Computed values

Compound, Space group, Method, g(EF) [per eV per atom]
Y8Pd2Au, C2/m, r2SCAN meta-GGA, 0.98
YPd2B2C, I4/mmm, r2SCAN meta-GGA, 0.47
NiGeTe, Pmn2_1, r2SCAN meta-GGA, 0.39
RuNbGe, Ima2, r2SCAN meta-GGA, 0.60
SnSrBa2N, P4/mmm, r2SCAN+rVV10, 0.60
Rh6SrSbAs3, P-6m2, r2SCAN meta-GGA, 0.52
ordered Hf0.5Ti0.5As, P-3m1, r2SCAN meta-GGA, 0.64
InTiHf2B, P4/mmm, r2SCAN meta-GGA, 0.15
Hf2ScGe2, P4/mbm, r2SCAN meta-GGA, 0.58
La2Rh4Ge3Bi, P-4m2, r2SCAN meta-GGA, 0.46
Fe3Ti2Hf, P4/mmm, r2SCAN meta-GGA, 0.22
ScPd3Ga2, P63/mmc, r2SCAN meta-GGA, 0.39
Zn11PdCa, C2/m, r2SCAN meta-GGA, 0.32
SrCoZn2Ga, P4/mmm, r2SCAN meta-GGA, 0.32
Zn4CoMn, C2/m, r2SCAN meta-GGA, 0.32
Ir5MoHf6, Cmmm, r2SCAN meta-GGA, 0.51